Calculations on RuNi3 [I4/mmm] with RPA@PBEsol (remark: doubtful: it includes the strain energy of another functional's geometry) yield a formation enthalpy of 0.12 eV atom⁻¹.

Calculations on PbCdSnS3 [P3m1, no. 156] (+1.5% (0001) biaxial strain, out-of-plane dimension fixed) with HSE06 yield an average nearest-neighbour interatomic distance of 2.825 Å, a shortest S–neighbor distance in the first coordination shell of 2.713 Å and a longest center-to-vertex distance in the S coordination polyhedron of 3.081 Å.

With PET-OMat-S (machine-learned potential), we obtain for Al5PBi2Sb2 [Imm2] a G_VRH of 27.78 GPa, an E_VRH of 70.01 GPa, a Voigt-Reuss-Hill Poisson ratio ν_VRH of 0.260, a polycrystalline longitudinal elastic wave velocity vl of 4.272 km/s, a polycrystalline shear wave velocity of 2.432 km/s and a Debye characteristic temperature from elastic data of 261.2 K.

With DD-r2SCANH, we obtain for GeBiTe2Se [C2, no. 5] (+1% (001) biaxial strain, out-of-plane dimension fixed) a computed band-gap energy of 0.82 eV.

Calculations on Ga2SiTe [I-42d, no. 122] with r2SCAN (remark: doubtful: two programs disagree under PBEsol) yield a κL along the c axis at 300 K of 11.90 W/m·K and a mean κ_lat of the monoisotopic crystal at T = 300 K of 12.32 W/m·K.

Calculations on RaSrBr4 [R-3m, no. 166] ((0001) biaxial strain, ε = +2%) with PBEsol yield an atomic volume of 36.4 A^3/atom.

Calculations on CuRh3Al4 [Pmmm] with r2SCAN yield an electrical resistivity at 300 K of 13.0 μΩ cm.

Calculations on NbTi2C2N [Amm2] with r2SCAN (remark: without LO-TO splitting) yield a highest phonon wavenumber at q = 0 (without LO–TO splitting) of 612 1/cm.

With PBEsol, we obtain for NbVW [P4/nmm, no. 129] an electrical resistivity at 300 K of 15.2 μΩ cm.

With PBEsol, we obtain for CaPbF6 [Fm-3m, no. 225] (under an applied pressure of 4 GPa) (remark: without LO-TO splitting) a highest phonon wavenumber at q = 0 (without LO–TO splitting) of 618 1/cm.

Calculations on ZrSnSSe3 [P3m1, no. 156] (under an applied pressure of 1.5 GPa) with r2SCAN+D3(BJ) (remark: without LO-TO splitting) yield a highest phonon wavenumber at q = 0 (without LO–TO splitting) of 316 1/cm.

Calculations on In2Ga2AlAs5 [I-4m2, no. 119] with r2SCAN yield an a of 4.128 Å, a unit-cell edge length c of 29.29 Å, a calculated density of 5.129 g/cm^3 and an average nearest-neighbour interatomic distance of 2.503 Å.

With PBEsol, we obtain for Y2Ni2Te [P-6m2, no. 187] a c-axis resistivity–mean free path product of 25.95 10⁻¹⁶ Ω m², a Voigt-Reuss-Hill Poisson ratio ν_VRH of 0.351, a polycrystalline longitudinal elastic wave velocity vl of 4.344 km/s, a polycrystalline shear wave velocity of 2.082 km/s and a Debye characteristic temperature from elastic data of 250.8 K.

Calculations on Hg5S4Se [R3m, no. 160] with revPBE0 yield a computed band-gap energy of 0.73 eV.

With r2SCAN, we obtain for BaGa2SiSe6 [P1, no. 1] an atomic volume of 26.9 A^3/atom.

With r2SCAN+rVV10, we obtain for ZrVNiSi3 [Amm2] a computed band-gap energy of 0.00 eV.

With r2SCAN, we obtain for TaNbCN [Pmn21, no. 31] an atomic volume of 10.9 A^3/atom.

Calculations on NaPdO6Br [P312, no. 149] with r2SCAN+D3(BJ)-ATM yield an atomic volume of 12.1 A^3/atom.

With PET-MAD-S 1.6 (machine-learned potential), we obtain for Sn2Si3C3 [Pm, no. 6] ((100) biaxial strain, ε = +1%) an atomic volume of 16.0 A^3/atom.

With TM, we obtain for ThCr2Si2-type BaRh2As2 an atomic volume of 20.8 A^3/atom.

Calculations on AgCr4NiTe8 [F-43m] with HSE12 (remark: doubtful) yield a magnetic moment of 0.74 μ_B/atom.

Calculations on Sc2In3N5 [Imm2] with PBEsol yield a lowest Γ-point phonon frequency excluding acoustic modes (imaginary reported as negative) of 77.29 1/cm.

With r2SCAN+SOC, we obtain for YSc3 [P63/mmc, no. 194] a computed band-gap energy of 0.00 eV.

Calculations on W4Nb3Mo [Cm, no. 8] ((001) biaxial strain, ε = +1.5%) with PBEsol yield an average DOS within approximately ±0.2 eV of the Fermi level of 0.484 states/eV per atom, a total energy per atom referenced to zero strain of 9.182 meV per atom and a ⟨σ∥⟩ (tension positive) of 5.965 GPa.